{"compound": "adsorbed Ga monomer on fully H-capped Si(111) (one H per topmost Si)", "method": "r²SCAN+rVV10", "remark": "may depend on the cell and k-mesh", "d_min(adatom–H) at the saddle point of the lowest-energy hopping path [Å]": 2.28, "Δz from the clean surface's topmost atom, at the saddle point of the hop with the lowest activation energy [Å]": 0.56, "QTAIM (Bader) charge at the saddle point of the lowest-barrier hop [e]": 0.38, "Hirshfeld spin moment (absolute value) of the diffusing adatom at the top of the lowest hopping barrier [μ_B]": 0.26}